Simulation summary

At the AM05 level, Ag substituting for Mg (site 1 of 3) in Mg4H7F in Amm2 (1 in 8) shows a total spin moment ms of the cell of 1 Bohr magnetons and a largest on-site spin moment of 0.257 Bohr magnetons.